formula; space group; theory; remark; magnetic moment [μB/atom]
MgV₂S₄; #58; r2SCAN meta-GGA; -; 0.00
Zr₅Al₃; #140; r2SCAN meta-GGA; the magnetic order is undecided; 0.32